DFT results

formula	symmetry	theory	result
rhombohedral CaCdPH	R3̄m, #166	DFT-PBEsol	Debye temperature derived from elastic moduli 379.5 K
CeCo3B2	P6/mmm	PBEsol+SOC	density of electronic states g(E) within roughly 0.2 eV on either side of the Fermi level 0.582 states/eV per atom